Calculated properties

crystal & space group & system & method & remark & result \\
\hline
Ga$_3$Al$_5$Sb$_7$As & P1 & - & PBEsol & doubtful: it includes the strain energy of another functional's geometry & formation energy referenced to the Cm phases of Ga$_3$Al$_5$Sb$_8$ and Ga$_3$Al$_5$As$_8$ 13.14 meV atom⁻¹ \\
Hf$_2$S$_2$SeTe & P3m1 & neutral hafnium vacancy (6-fold site), 24-atom host supercell, chemical potentials taken from the elemental phases & rev-vdW-DF2 & doubtful: it includes the strain energy of another functional's geometry & E$_f$ 6.47 eV \\